First-principles data

4H-silicon carbide in No. 186, scandium–chlorine complex (ScSi–ClC), 4H polytype, charge +1, spin 1/2, on the quasi-cubic site of C and the quasi-cubic site of Si, about Cs symmetry, nucleus: Si with 3 C at 1.83 to 1.84 Å, 1 Cl at 2.53 Å and 2 Si at 2.60 to 2.61 Å, with the most spin
functional: HSE06 hybrid DFT
Voronoi spin population of the atom: 0.358 electrons
site-projected net spin of s character (PAW sphere): 0.017 electrons
p contribution to the site's PAW-sphere spin magnetisation: 0.155 electrons
integrated d spin density inside the atomic PAW sphere: 0.011 electrons

monoclinic hafnia, silicon–scandium complex (SiHf–ScHf), lowest-energy configuration for each charge state
functional: DD-r2SCAN
remark: the supercell may bias an open shell's anisotropy; not checked against measurements
rate of change of the formation energy with equibiaxial tensile strain in (001), charge -2, Fermi level at the top of the valence band: -69 meV/%
first derivative of the defect formation energy with respect to tensile strain, [100] uniaxial stress, q = -2, Fermi level pinned at the top of the valence band: -141 meV/%

molybdenum in No. 229, W_Mo-C_i pair, 108-site supercell, pair separation 1.96 Å, 4 common host neighbors, C coordinated by 5 Mo
functional: PBEsol on rescaled r2SCAN geometries
remark: not checked against measurements
binding energy (positive for attraction): -0.096 eV

Ta(CH3)3Cl2* → Ta(CH3)3Cl* + Cl* over Al-terminated Al3Ta(110) in the presence of 3.6 CH3CH(CH2)CH3 per nm², cell cross-section 1.4 nm^2
functional: RPBE//rev-vdW-DF2
remark: the barrier may be too high, as the path starts above the reactants' lowest state; the saddle has no imaginary mode on a rigid slab; the layer rearranges into a higher form than its reference, and a lower one may exist; the reactant is unbound in this method, so this means little
activation energy from the adsorbed reactant: 1.41 eV

gaseous ZnH(CF3), name: hydrido(trifluoromethyl)zinc
functional: binary-encounter-Bethe (BEB) theory on G0W0 levels//ωB97X-D3(BJ)
remark: not checked against measurements
ionization rate constant Kiz for Maxwellian electrons at Te = 2 eV: 6.2e-17 m³/s
ionization rate constant Kiz for Maxwellian electrons at Te = 3 eV: 6.9e-16 m³/s
ionization rate constant Kiz for Maxwellian electrons at Te = 5 eV: 5.9e-15 m³/s
ionization rate constant Kiz for Maxwellian electrons at Te = 10 eV: 4e-14 m³/s

the reaction CH2C(C)CH2* → CH2CC* + CH2* on Al-terminated NiAl(100)
functional: rev-vdW-DF2
remark: not checked against measurements
reaction energy relative to isolated adsorbed species, without coadsorbate interactions: 0.16 eV

Ga2O3 with an amorphous structure, Ga atom (bonded to 5 O at 1.88 to 2.25 Å), defect-free, melt-quenched sample 8
functional: HSE06 on r2SCAN geometries
remark: such values missed their lab check; a learned potential made the glass
⁷¹Ga C_Q: 23.2 MHz

Si(100)-(2×1) surface with all dimers doubly occupied by F (one per dimer atom), one impact of a neutral 75 eV Ar atom, normal incidence, aimed 0.1 Å from the highest atom (F), path passing 0.11 Å from F 1.5 Å above the top and 0.60 Å from Si at the top, slab at 0 K
functional: r2SCAN+rVV10 on r2SCAN geometries
remark: not checked against measurements; an atom ended towards the impact's periodic image; the slab is thin for this impact; not converged with the k-mesh; one trajectory, not a mean
E(relaxed slab) + E(departed species at rest) − E(initial slab) − E(free projectile): 17.34 eV

amorphous gallium zinc oxide with an atomic Ga:Zn ratio of 5:1, O atom (bonded to 3 Ga; to 4 Ga without the defect; 3.05 Å from the defect) at an O vacancy (charge +2; the missing O was bonded to 3 Ga; nearest metals Ga at 1.6 Å, Ga at 2.2 Å, Ga at 2.6 Å, Ga at 3.3 Å and Ga at 3.4 Å)
functional: LAK on r2SCAN geometries
remark: such values missed their lab check; a learned potential made the glass; includes a lasting rearrangement of the glass; the sign means little, as η is near 1
¹⁷O quadrupolar coupling constant C_Q: -4.14 MHz

amorphous indium gallium oxide with an atomic In:Ga ratio of 1:5, H atom (of a hydroxyl; nearest O at 1.027 and 1.52 Å; its O has Ga at 1.84 Å (which has 4 O), Ga at 1.89 Å (5 O)) at interstitial H (charge +1; as a hydroxyl; nearest metals Ga at 2.3 Å, Ga at 2.5 Å, In at 2.8 Å, Ga at 2.8 Å and In at 3.3 Å)
functional: r2SCAN meta-GGA
remark: such values missed their lab check, which had only other elements; a learned potential made the glass; includes a lasting rearrangement of the glass
C_Q(²H): 0.140 MHz
quadrupolar asymmetry: 0.20

alpha-cristobalite SiO2 (101) surface carrying 4.9 × 10¹⁴ single silanols/cm², band of the Si-O stretch of OH bonded to Si (mixed with the motion of the slab's own bonds; the lower in wavenumber of 2 such; one mode per cell) at the reacting site after the step O-Ru(C5H5)* + H2O → O-Ru(OH)* + CpH (earlier: RuCp2 binds at O-H and loses Cp as CpH), supercell cross-section 1.6 nm²
functional: rev-vdW-DF2
remark: such values missed their lab check in r2SCAN+rVV10; the product may have lower forms
harmonic vibrational frequency: 919 1/cm

α-Al2O3 in R-3c, Cl on O's site next to La on Al's site, charge 0, spin 1/2, about C1 symmetry, nucleus: O with 3 Al at 1.82 to 1.86 Å and 1 La at 2.17 Å, 2.17 Å from the atom with the most spin
functional: r2SCAN on HSE06 geometries
remark: this charge is never the stable one; in a test radical the isotropic part was over 25% off the all-electron value
isotropic ¹⁷O HFCC: -74.3 MHz
anisotropic ¹⁷O hyperfine coupling constant b (A∥ = a + 2b): -5.30 MHz

Au diffusion along the coincidence interface of Rh(111) with Al-terminated α-Al2O3(0001), matched at 3:1 surface cells, rotated by 30°, Al2O3 strained by -2.2% and -2.2%
functional: r2SCAN meta-GGA
remark: this method missed its lab check; an idealized interface; the cell's two interfaces act on each other across the thin layer
activation enthalpy of diffusion in the [-101] direction, including any defect formation enthalpy: 2.53 eV
activation enthalpy of diffusion in the [1-21] direction, including any defect formation enthalpy: 2.53 eV
minimum activation energy over directions, referenced to bulk diffusion: -0.91 eV
activation enthalpy of s·δ·Dgb relative to volume diffusion, lowest-energy direction: -1.16 eV

gaseous VEt3(OH), name: triethyl(hydroxo)vanadium
functional: binary-encounter-Bethe (BEB) theory on G0W0 levels//ωB97X-D3(BJ)
remark: not checked against measurements
σ_max (total electron-impact ionization): 25.5 Å²
electron energy at the ionization cross section maximum: 74 eV

the aqueous cleavage of the W-O bond of WO2(OH)-OWO2OH (a cluster model of WO3) by HF, 3 further explicit waters, etchant at 1 mol/L, a path on which the metal first binds the new group
functional: ωB97M-V/SMD//B3LYP-D4
remark: this method missed its lab check; includes the metal's uptake of water; the metal may hold too few waters; forms with a further bridge, which can be much lower, were left out
G_rel of the reactant complex (RC) at 25 °C, with the infinitely separated reactants set to zero: -21.5 kJ/mol
ΔG of the first intermediate (bond unbroken, new non-aqua ligand on the metal) vs. separated reactants at 25 °C: -63.6 kJ/mol
relative Gibbs energy of TS2 (hydrogen transfer, 25 °C, separated reactants as zero): -6.9 kJ/mol
relative Gibbs energy ΔG of INT2 (bond uncleaved, incoming non-water group bound to the metal, 25 °C, separated reactants as zero): -41.7 kJ/mol
Gibbs free energy of TS3 (W-O bond cleavage) relative to the separated reactants at 25 °C: -14.9 kJ/mol

InGaZnO4 with an amorphous structure, O atom (bonded to 2 Ga and 2 Zn; 3.30 Å from the defect) at an O vacancy (charge +2; the missing O was bonded to 1 In, 1 Ga and 2 Zn; nearest metals Zn at 2.2 Å, Zn at 2.4 Å, Ga at 2.5 Å, In at 2.6 Å and Ga at 3.5 Å)
functional: HSE06 on r2SCAN geometries
remark: such values missed their lab check; a learned potential made the glass
¹⁷O quadrupolar coupling constant C_Q: -4.68 MHz

perovskite SrZrO3 with 2 Zr replaced by Sn in a supercell of 8 formula units, single SQS, zero stress, space group P21/m, pseudocubic axes a ≤ b ≤ c
functional: PBEsol on r2SCAN+rVV10 geometries
remark: not checked against measurements
mean Z*aa(Sr): 2.46 e
mean strontium dynamical effective charge along the b axis: 2.53 e
mean Z*cc(Sr): 2.52 e
mean Z*aa(Sn): 4.38 e
mean tin dynamical effective charge along the b axis: 4.54 e
mean Z*cc(Sn): 4.61 e

amorphous indium gallium oxide with an atomic In:Ga ratio of 1:2, In atom (bonded to 6 O; 3.50 Å from the defect) at an O vacancy holding two H (charge +2; as one H on metal and a hydroxyl; the missing O was bonded to 2 Ga; nearest metals Ga at 1.8 Å, Ga at 2.0 Å, Ga at 2.7 Å, In at 3.3 Å and In at 3.5 Å)
functional: LAK on r2SCAN geometries
remark: such values missed their lab check, which had only other elements; a learned potential made the glass
¹¹⁵In quadrupolar coupling constant C_Q: -119 MHz

single Ru adatom at an Ni-decorated B step of Ru(0001) (triangular microfacet, Ni in every third edge site)
functional: transition-state theory on r2SCAN+rVV10 with PBEsol's prefactor
remark: this method missed its lab check on barriers; the program warned about an electronic state; functionals disagree on its spin; the slab's magnetism may be an artefact; the added element's arrangement is assumed
k_hop,down per path (T = 25 °C): 20 s⁻¹
k_hop,down per path (T = 100 °C): 3400 s⁻¹
k_hop,down per path (T = 250 °C): 1.2e+06 s⁻¹
k_hop,down per path (T = 400 °C): 3.2e+07 s⁻¹

a 6-atom Fe cluster on Co(0001), lowest flat-lying form
functional: RPBE
min. d(Fe–Fe), intracluster: 2.49 angstrom
closest contact with a surface Co atom: 2.33 angstrom
Bader charge transfer from the cluster to the support (positive when the cluster loses electrons): 0.79 e
net Hirshfeld spin moment of the cluster: 18.9 Bohr magnetons
cluster–support adhesion energy, E_adh (gas-phase cluster fixed in the adsorbed geometry as reference, positive for binding): 12.36 eV

reaction Ru(cyclo[CCHCHCHCH])(Cp)* → Ru(Cp)* + cyclo[CCHCHCHCH]* on Al/Ru-terminated RuAl(110)
functional: RPBE//rev-vdW-DF2
remark: this method puts whole depositions too far uphill; an adsorbate's ring lies on the surface, and has nearly left its metal
reaction energy relative to isolated adsorbed species, without coadsorbate interactions: -0.16 eV

Mo-site-doped 2H-MoTe2 (P63/mmc) with an atomic ratio Re/(Mo + Re) of 3.12% (4.1×10²⁰ cm⁻³), bulk, neutral dopants in a periodic supercell, pristine r2SCAN+rVV10 lattice constants, C2v site symmetry, SOC neglected
functional: LAK on r2SCAN+rVV10 geometries
remark: not checked against measurements; another form is close in energy, and other methods may prefer it
projection of the CBM state onto Re: 2.7 %
exchange splitting of the conduction band minimum (minority minus majority spin): 0.009 eV

Al(iPr-amd)Cl2 adsorbed on Al/Cu-terminated η2-CuAl(001) (axes b < c < a), iPr-amd: N,N'-diisopropylacetamidinate
functional: r2SCAN+rVV10//rev-vdW-DF2
remark: the same calculation in rev-vdW-DF2 missed its lab check
binding energy to the surface (negative if bound): -1.83 eV
formation energy referenced to solid Al and gas-phase CH4, NH3, HCl and H2: 1.94 eV

2×1-reconstructed (100) face of germanium with one hydrogen atom chemisorbed on every dimer atom, band of the Ge-Si stretch of Si bonded to three C and Ge (one mode per cell) at the reacting site after the step Ge-H* + SiMe3(NMe2) → Ge-SiMe3* + HNMe2, supercell cross-section 1.3 nm²
functional: GGA-PBEsol
remark: the product may have lower forms
harmonic vibrational frequency: 328 1/cm